Calculated properties

Calculations on WMoSe₂S₂ [P6̄m2] (superlattice with 4/4 periodicity) with AM05 (remark: doubtful: it includes the strain energy of another functional's geometry) yield a formation energy from the elements of -0.73 eV atom⁻¹.
With SevenNet-0 (machine-learned potential), we obtain for KTlOSe [Pmm2] a formation energy from the elements of -0.77 eV atom⁻¹.